Simulation summary

HfTaSi (P4/nmm) by DFT-LDA → calculated bandgap energy 0.00 eV
LiTaS3 (R3c) by EV93 → calculated bandgap energy 1.16 eV
Hf2Sb (Fmmm) by HSE03 → calculated bandgap energy 0.00 eV
In2Ga2AlN5 (R3m) by HSE06 hybrid DFT → calculated bandgap energy 1.60 eV
ordered In0.25Al0.75Sb (P3m1), +3% (11-20) biaxial strain by r²SCAN+D3(BJ) → calculated bandgap energy 0.71 eV
ScNbSe4 (C2/m) by LC-ωPBE → calculated bandgap energy 5.03 eV
LiMgTeI (P3m1) by HSE06 hybrid DFT → calculated bandgap energy 3.55 eV
Sc4CS3 (I4/mmm) by DFT (PBEsol) → calculated bandgap energy 0.00 eV
MgZrN2 (I41/amd), -1% (001) biaxial strain by revM11 → calculated bandgap energy 6.71 eV
AlB2N3 (Imm2), at 20 GPa by DFT-LDA → calculated bandgap energy 2.94 eV
SnGeO3 (R3) by r²SCAN+rVV10 → calculated bandgap energy 2.90 eV
CuPd2Sn (Fm-3m) by DFT (PBEsol) → calculated bandgap energy 0.00 eV
Ti7Au (P4/mmm) by HSE12s → calculated bandgap energy 0.00 eV
SrAuAs (Cmcm) by HSE06 hybrid DFT → calculated bandgap energy 0.63 eV
spinel CdIn2O4, +1.2% (111) biaxial strain by SOGGA11 → calculated bandgap energy 1.57 eV
Cs4TlI5 (I4) by HISS+SOC → calculated bandgap energy 4.10 eV